Simulation summary

A surface W atom (bonded to 10 W, and to N of the adsorbate; 0.1 Å above the adsorbate-free surface's top heavy atom; one of 2 alike) beside reacted Hf(NMe2)4 (split into C8H23HfN4 (on W) and H (on W)) on clean W(110) (adsorbed at an areal density of 0.88/nm²) was studied in r²SCAN ΔSCF on r²SCAN+rVV10 geometries (remark: its lab check passed, but had no case like this; other products may be lower), where its W 4f7/2 binding energy (referenced to the Fermi level, calibrated to one measured line) equals 31.17 eV, its W 4f7/2 binding energy shift relative to the substrate peak equals -0.22 eV, its W 4f7/2 CLS in the initial-state approximation, relative to the substrate peak equals -0.11 eV and its core-hole screening contribution to the W 4f7/2 BE shift relative to the substrate signal equals -0.11 eV. An O atom (bonded to 1 In, 1 Ga and 1 Zn; 3.84 Å from the defect) at an O vacancy holding one H (charge +1; as H on metal; the missing O was bonded to 2 In and 2 Zn; nearest metals In at 1.9 Å, In at 2.4 Å, Zn at 2.8 Å, Zn at 2.8 Å and Zn at 3.0 Å) in amorphous InGaZnO4 (cooled at 270 K/ps) was studied in r2SCAN meta-GGA (remark: such values missed their lab check; a learned potential made the glass), where its nuclear quadrupole coupling constant C_Q of ¹⁷O equals 4.47 MHz and its η (EFG) equals 0.60. Within r2SCAN meta-GGA, C replacing Si (C(Si)) in alpha-quartz silica (space group P3221, trigonal) (charge 0, C2 symmetry, local vibrational mode: the 4th highest of 6, in a phonon gap) (remark: its lab check passed, but had no case like this) is found to have a Δω_harm (¹²C→¹³C at defect C) of -14.2 1/cm. Within rev-vdW-DF2, NHN on the Hf/N-terminated (100) surface of HfN (remark: this method missed its lab check; the program warned about an electronic state) is found to have a formation energy ΔE_f with respect to gaseous NH3 and H2 of 0.88 eV. A Zn atom (with a share of the trapped electrons; neighbours O at 1.94, 2.03 and 2.07 Å; nearest metal Zn at 2.59 Å; 4.35 Å from the defect) at interstitial H (charge -1; as a hydroxyl; nearest metals Zn at 2.3 Å, Zn at 2.4 Å, Ga at 2.6 Å, Ga at 2.6 Å and Ga at 2.9 Å) in amorphous GaZnO_x (Ga/Zn = 1/2) was studied in r2SCAN meta-GGA (remark: a learned potential made the glass; metals trap two of the electrons, and in HSE06 such forms are almost never as stable as charge +1), where its change in atomic-sphere s occupancy Δn_s (same atom, with the defect minus without) equals 0.06. The reaction Zr* + F* + Sn(acac)2(g) → Zr(acac)* + SnF(acac)(g) at the added Zr atom (originally bonded to 6 F) on β-ZrF4(100) with one added ZrF4 unit (1.54 nm² cell) was studied in rev-vdW-DF2//r²SCAN+rVV10 (remark: not checked against measurements), where its reaction energy of the ligand's uptake equals -0.97 eV. an excess Zn atom in non-crystalline SiO2 (midgap Fermi level) was studied in HSE06 on r²SCAN geometries (remark: not checked against measurements; a learned potential made the glass; no lower charge was tried), where its charge state with the lowest formation energy equals 0.00 e. CCHCHCCCH2CH2CO adsorbed on Ru(0001) was studied in RPBE//rev-vdW-DF2 (remark: the same calculation in rev-vdW-DF2 missed its lab check), where its ΔE_f (vs. CH4(g), H2O(g), H2(g)) equals 10.05 eV. NH3-induced splitting of Al(OH)2(H2O)-OAl(OH)2(H2O) (Al2O3 model cluster) at its Al–O bond under aqueous conditions (pathway with the entering group first bound to the metal, at 1 M etchant with 3 more explicit waters) was studied in PBE0-D3(BJ)/SMD//B3LYP-D4 (remark: this method missed its lab check; the change with temperature is unreliable; the metal has fewer neighbors than in many solids, so may react far more easily than its film; the metal may hold too few waters; ωB97M-V's barriers on metals are below measured ones; forms with a further bridge, which can be much lower, were left out), where its log₁₀(k_TST/s⁻¹) per bond (80 °C, [etchant] = 1 M) equals 4.8. a freestanding HfO2 membrane with (-101) faces and 8 cation layers, derived from the monoclinic P21/c polymorph (35 Å² surface cell with 1 O chemisorbed on each side of the slab in a peroxide configuration) was studied in HSE06 on r²SCAN+rVV10 geometries (remark: not checked against measurements), where its surface energy per unit area (mean of both faces, relative to the crystal and free O2 at 0 K) equals 1.52 J/m^2, its E − E_ref (ref.: bulk monoclinic P21/c with isolated O2 at 0 K) equals 412.4 meV per cation, its adsorption energy per O atom as peroxide, relative to the bare film and O2 (negative if favorable) equals 0.123 eV, its magnitude of the vacuum-level offset between the two faces equals 0.00 eV and its ionisation energy change ΔIE from the bare film (bulk band-edge reference, two-face average) equals 1.44 eV. Within RPBE//rev-vdW-DF2, the reaction Rh(CH2CHCH2)2* + O* → Rh(CH2CHCH2)* + CH2CH(CH2)O* on Rh(211) (remark: the path may rise further; a much lower path may exist; only an estimate, as no saddle converged) is found to have a reaction barrier referenced to the separately adsorbed reactants of 2.70 eV. Within PBEsol on rescaled r²SCAN geometries (VASP), B on Si's site at the double Shockley stacking fault (6,2) on (0001) in SiC (space group P63mc) (4H polytype, Zhdanov numbers counted towards the Si face, charge -1) (remark: not checked against measurements; uncertain by about 0.01 eV from the potential step across the fault) is found to have a segregation energy (on the site nearest the fault plane, negative if bound, from the bulk's hexagonal site, from the side of the polar fault on which the guest's energy is lower) of 0.182 eV and a segregation energy (on the lowest site near the fault, negative if bound, from the bulk's hexagonal site, from the side of the polar fault on which the guest's energy is lower) of 0.057 eV. An O atom (bonded to 1 In and 3 Zn at 1.92 to 2.15 Å) in amorphous multicomponent oxide with In, Ga and Zn cations in a mole ratio of 1:1:4 (sample 2, generated by quenching, no defect introduced) was studied in HSE06 on r²SCAN geometries (remark: such values missed their lab check; a learned potential made the glass), where its nuclear quadrupole coupling constant C_Q of ¹⁷O equals -3.56 MHz. An O atom (neighbours Ga at 1.82 Å (which has 3 O), Zn at 1.88 Å (4 O), Zn at 2.06 Å (4 O); 3.15 Å from the defect) at an O vacancy (charge +1; the missing O was bonded to 1 In, 2 Ga and 1 Zn; nearest metals Ga at 1.9 Å, Zn at 2.0 Å, In at 2.3 Å, Ga at 2.5 Å and Ga at 3.1 Å) in amorphous multicomponent oxide with In, Ga and Zn cations in a mole ratio of 1:2:1 was studied in HSE06 on r²SCAN geometries (remark: a learned potential made the glass; this form is never the stable one in HSE06), where its atomic s spin population ρ_s in the PAW sphere equals 0.003 electrons and its p-electron spin moment of the atom within its PAW sphere equals 0.060 electrons. Within scalar-relativistic CCSD(T), an isolated pair of neutral Tc and Ag atoms (lowest electronic state found, relative to the separate atoms) (remark: not checked against measurements) is found to have an energy relative to the separated atoms at R = 2 Å of 1.977 eV and an energy relative to the separated atoms at R = 2.2 Å of -0.004 eV. Within ωB97M-V/C-PCM//B3LYP-D4 with no outer waters, the aqueous equilibrium [In(H2O)6]³⁺ + C6H5O7³⁻ ⇌ [In(C6H5O7)(H2O)3] + 3 H2O (ligand, in any protonation state: citrate) (remark: the same calculation in ωB97M-V/SMD missed its lab check) is found to have a log K for binding at 25 °C of 48.9. Within r2SCAN meta-GGA, the twin boundary in MoP (WC-type, twin plane (20-21)) is found to have a minimum Mo-Mo distance of 2.99 Å, a shortest Mo-P contact of 2.35 Å and a minimum P-P distance of 2.15 Å. the gas-phase ion-pair formation e⁻ + CH3CF3 → CF3CH2⁺ (rearranged) + H⁻ + e⁻ (parent molecule: 1,1,1-trifluoroethane) was studied in CCSD(T)//ωB97X-D3(BJ) (remark: not checked against measurements), where its thermochemical threshold E_th(0 K) equals 12.81 eV. an O vacancy in amorphous In-Ga-Zn oxide (In:Ga:Zn = 4:2:3) (mean over 4 sites with 1 In + 1 Ga + 1 Zn around the O site) was studied in HSE06 hybrid DFT (remark: a learned potential made the glass; not checked against measurements), where its minimum one-hop energy barrier for vacancy migration, charge +2 equals 0.61 eV. The reaction SiH3CH3(g) → SiH2CH3* + H* (dissociative adsorption) at neighbouring atoms of two dimers in one row (bare Ge and bare Ge) on clean Si(001)-(2×1) (in-plane supercell area 2.36 nm²) was studied in HSE06-D3(BJ)//r²SCAN+rVV10 (remark: not checked against measurements; a state with two lone dangling bonds may have a lower, spin-polarized form), where its energy change on going from the separated reactants to the product equals -1.69 eV. Within rev-vdW-DF2, Y at the Pd site of monolayer PdSe2 in the pentagonal phase (free-standing) (remark: not checked against measurements) is found to have a formation energy when neutral (from hcp Y and fcc Pd) of -1.81 eV. Within RPBE//r²SCAN+rVV10, a neutral Sn atom on Si's site in H-covered Si(001)-2×1, strained by −1.5% in its plane (2.29 nm² cell) (remark: r2SCAN+rVV10 missed its lab check) is found to have a segregation energy from the ninth atomic layer to the top atomic layer (negative if favourable) of -0.25 eV, a segregation energy from the ninth atomic layer to the second atomic layer (negative if favourable) of -0.19 eV, a segregation energy from the ninth atomic layer to the third atomic layer (between the dimer rows) (negative if favourable) of -0.28 eV, a segregation energy from the ninth atomic layer to the third atomic layer (under a dimer row) (negative if favourable) of 0.04 eV, a segregation energy from the ninth atomic layer to the fourth atomic layer (between the dimer rows) (negative if favourable) of -0.23 eV and a segregation energy from the ninth atomic layer to the fourth atomic layer (under a dimer row) (negative if favourable) of 0.13 eV. Within r²SCAN + Landauer transport, an interlayer of nitrogen (7.8 atoms/nm²) sandwiched between two (001) surfaces of B20-type CoSi (layers listed bottom to top, close-packed directions aligned) (remark: this method missed its lab check on sharp joins of pure metals; an idealized interface; sensitive to the cell, as the crystal has few channels; a lower structure may exist) is found to have a RA product of 107 fΩ m², a mean electron reflectivity of 87.6 % and a specific Landauer conductance (per unit area) of 0.008169 ×10¹⁵ S/m². Within harmonic transition-state theory on RPBE//rev-vdW-DF2, the surface reaction HCO_ads → CH_ads + O_ads on tetragonal MoSi2(110) terminated by both Mo and Si atoms is found to have a log10 k_f(200 °C) in s⁻¹ of 8.7, a log10 k_f(300 °C) in s⁻¹ of 9.5, a log10 k_f(400 °C) in s⁻¹ of 10.1 and a log10 of the reverse rate constant in s⁻¹ at 300 °C, per site at unit coverages of -2.8. Within HSE06 on r²SCAN geometries, an O atom (bonded to 3 In at 2.03 to 2.18 Å) in amorphous multicomponent oxide with In, Ga and Zn cations in a mole ratio of 10:1:1 (sample 2, generated by quenching, no defect introduced) (remark: such values missed their lab check; a learned potential made the glass) is found to have a nuclear quadrupole coupling constant C_Q of ¹⁷O of 5.92 MHz. Within r2SCAN meta-GGA, wurtzite-type GaN with boron substituted on 4.17% of the cation sites (σ = 0, single SQS configuration, Ga46B2N48) (remark: not checked against measurements) is found to have an a-axis lattice constant of 3.158 Å and a c of 5.144 Å. Within HISS + transition-state theory with a kT/h prefactor, near-interface oxygen vacancy in a-Al2O3/a-In3GaZn2O8 (0.6 Å into the amorphous In3GaZn2O8 from interface 2, total charge +1, reaction: H in the O vacancy → the vacancy + H on a nearby anion) (remark: one path at one site in one model; the products have a lower arrangement; not checked against measurements) is found to have a decadic logarithm of the ZPVE-corrected rate constant of the reverse reaction in s⁻¹ at 125 °C of 4.2 and a decadic logarithm of the ZPVE-corrected rate constant of the reverse reaction in s⁻¹ at 400 °C of 8.0. Within transition-state theory on optB88-vdW//r²SCAN+rVV10, the reaction Hf(NMe2)4 → C8H23HfN4* + H* (by C-H scission; Hf(NMe2)4 = tetrakis(dimethylamido)hafnium) at a full inhibitor layer of acetylacetone (enol) (bound by Hacac → C5H7O2* + ½ H2; 2.7 per nm²), less one molecule per cell, on clean Co(0001) (1.47 nm² surface unit cell, gas-phase pressure of 10 Pa) (remark: not checked against measurements; assumes that the H is carried off; with estimated vibrations) is found to have a log10(net TOF / s⁻¹) at 150 °C, without competing reactions of -0.7, a log10(net TOF / s⁻¹) at 250 °C, without competing reactions of -1.6 and a log10(net TOF / s⁻¹) at 350 °C, without competing reactions of -2.2. An O atom (bonded to 3 In and 1 Zn; 3.88 Å from the defect) at interstitial H (charge +1; as a hydroxyl; nearest metals In at 2.6 Å, In at 2.7 Å, In at 2.9 Å, In at 3.0 Å and In at 3.2 Å) in amorphous InZnO_x (In/Zn = 5/1) was studied in r2SCAN meta-GGA (remark: such values missed their lab check; a learned potential made the glass), where its nuclear quadrupole coupling constant C_Q of ¹⁷O equals -3.42 MHz and its η (EFG) equals 0.41. A missing Al atom (V(Al)) in tetragonal tantalum trialuminide (Al3Ta) (space group I4/mmm, tetragonal) (site with mult. 2, site symm. 4/mmm, Al3Ti-type (D0_22) structure) was studied in PBEsol + dilute-defect thermodynamics with r²SCAN vibrations (remark: the same calculation in r2SCAN missed its lab check on diffusion in compounds), where its log10 c_eq (per lattice site) at 400 °C, stoichiometric composition equals -12.1, its log10 of the equilibrium defect concentration per lattice site at 400 °C with 0.2 at.% excess Al equals -14.3 and its log10 of the equilibrium defect concentration per lattice site at 400 °C with 0.2 at.% excess Ta equals -10.4. A metal with a share of the trapped electrons at interstitial H (charge -1; with two electrons trapped on metals) in amorphous Ga2O3 was studied in r2SCAN meta-GGA (remark: such values missed their lab check; a learned potential made the glass; most sites include a lasting rearrangement of the glass; most sites are probably less stable than at charge +1), where its site-averaged magnitude of the ⁷¹Ga NMR quadrupolar coupling C_Q (29 such Ga sites) equals 26.4 MHz, its absolute ⁷¹Ga C_Q (lowest of 29 sites where that metal is Ga) equals 12.0 MHz, its upper end of the range of unsigned ⁷¹Ga quadrupole couplings C_Q at 29 such gallium sites equals 46.9 MHz, its ⁷¹Ga NMR C_Q magnitude spread (1σ, 29 sites where that atom is Ga) equals 7.7 MHz, its size of the quadrupole coupling C_Q of ⁷¹Ga (mean over the 20 sites where it's bonded to 3 O) equals 27.0 MHz and its size of the quadrupole coupling C_Q of ⁷¹Ga (mean over the 8 sites where it's bonded to 4 O) equals 22.4 MHz. the aqueous oxidation of the Ge-Ge bond of Ge(GeH3)2(OH)-GeH3 (a cluster model of germanium) by peracetic acid (3 further explicit waters, etchant at 1 mol/L, one-step oxidation) was studied in B3LYP-D4/C-PCM (remark: this method missed its lab check; B3LYP-D4 and ωB97M-V disagree, so the saddle may be misplaced; ωB97M-V's barriers for Ge and SiGe are far above those from measured etch rates), where its ΔG at 25 °C from the lower to the upper of the two points defining the ωB97M-V barrier equals 98.3 kJ/mol.